DFT results

## hexagonal BIn2O12P3 in P6_3/m
r2SCAN results
cv at 298 K: 0.532 J/g·K

## monoclinic O3RuSr in P2_1/m, at 300 kelvin
r2SCAN results
phonon frequency at which cumulative κ_lat reaches 50% of the total: 76 cm^-1
phonon frequency at which cumulative κ_lat reaches 90% of the total: 211 cm^-1

## rhombohedral Ba3O9Rh2Ru in R3m
r2SCAN results
remark: has imaginary modes
largest imaginary phonon frequency: -28 cm^-1

## orthorhombic In2P4Sr3 in Pnnm, at 600 kelvin
r2SCAN+rVV10 results
median speed of the phonons responsible for heat conduction along the easiest heat-flow direction: 2.0 km/s
median lifetime of phonons carrying heat along the best-conducting direction: 5.7 ps